Calculations on a dilute B_Si center in LuPt₂Si (space group #62) with DFT (r2SCAN) yield an enthalpy of solution at saturation of 0.96 eV and a volume change of -6.4 Å³ per solute atom.

Calculations on the (001) surface of SrGa₄ (space group #139) (terminated by a half-occupied layer of Sr over Ga) with DFT (r2SCAN) yield a shift of the outer Sr atoms toward the vacuum, relative to the slab midplane of -0.28 Å.

With hybrid DFT (HSE06), we obtain for a Vac_N center in InGa₂N₃ (space group #36) (crystallographic site 4a located at 0, 0.19, 0.59) (remark: further charges may be stable) a (+3/+1) thermodynamic transition level above the valence band edge of 0.28 eV, a (+3/+1) thermodynamic transition level below the conduction band edge of 1.88 eV, a (+1/0) thermodynamic transition level above the valence band edge of 2.15 eV and a donor ionization energy (+1/0) of 0.02 eV.

Calculations on CrRhSnO₆ (space group #102) with DFT (r2SCAN) yield a Cr magnetic moment of 1.86 μ_B and a Rh magnetic moment of -0.52 μ_B.

With hybrid DFT (HSE06), we obtain for hafnium disulfide (space group #166) a calculated monolayer energy gap of 2.13 eV.

Calculations on Sn on Bi's site in BaBi2B4O10 (space group P21/c) (site 4e at 0.27 0.65 0.63, in the growth that favours it most) with r2SCAN with HSE06 band edges yield a ΔE_f(q = +1) with the Fermi energy at the VBM of -0.63 eV, a ΔE_f(q = 0) with the Fermi energy at the VBM of 1.51 eV and a ΔE_f(q = -1) with the Fermi energy at the VBM of 3.89 eV.

Calculations on a F_O center in ordered In₀.₅Ga₁.₅O₃ (space group #2) (most favourable growth environment for this defect, position 2i, (x, y, z) = (0.24, 0.32, 0.4)) with r2SCAN with HSE06 band edges yield a ΔE_f(q = +1) with the Fermi energy at the VBM of -2.82 eV and a ΔE_f(q = 0) with the Fermi energy at the VBM of 0.91 eV.

With DFT (r2SCAN), we obtain for the (011) surface of CuCd2(PO4)2 (space group P-1) (ending in Cd over O, from the bulk band edges) an electron affinity of 4.5 eV.

Calculations on a Mg_Cd center in ordered Mg₀.₅Cd₀.₅Te (space group #122) (in the growth environment that most promotes this defect) with r2SCAN+rVV10 with HSE06 band edges yield an E_form (E_F at midgap) of -0.01 eV.

Calculations on a Br_Se center in indium(III) selenide (space group #9) (4a site, fractional coordinates 0.12, 0.42, 0.35, growth limit where the defect forms most readily) with r2SCAN+rVV10 with HSE06 band edges yield a ΔE_f(q = +1) with the Fermi energy at the VBM of -0.55 eV, a ΔE_f(q = 0) with the Fermi energy at the VBM of 0.92 eV and a ΔE_f(q = -1) with the Fermi energy at the VBM of 2.44 eV.

With DFT (r2SCAN), we obtain for the (110) surface of β-hafnium molybdate (terminated by O over a half-occupied layer of Mo, O, O, 2 O and MoO) a surface energy per unit area of 0.6 J m-2.

With r2SCAN+rVV10, we obtain for the (11-1) surface of Ba2GeAs2 (space group P21/c) (ending in As over Ba, from the bulk band edges) an ionisation energy of 3.1 eV.

With DFT (r2SCAN), we obtain for the (10-11) surface of YMgCu₂ (space group #194) (terminated by Y over Cu) an electron work function of 2.9 eV.

Calculations on an Al_Mg center in Mg₂Cd₂Te₃Se (space group #5) with hybrid DFT (HSE06) yield a (+1/0) thermodynamic transition level above the valence band edge of 2.29 eV and a donor ionization energy (+1/0) of 0.03 eV.

With r2SCAN with HSE06 band edges, we obtain for an O_N center in CaCuN (space group #131) (in the growth environment that most promotes this defect) (remark: further charges may be stable) an E_form (E_F at midgap) of 1.49 eV.

Calculations on an Al_Ti center in Cu₂TiSe₃ (space group #12) with r2SCAN with HSE06 band edges yield an acceptor ionization energy (0/−1) of 0.11 eV and a (0/−1) thermodynamic transition level below the conduction band edge of 0.73 eV.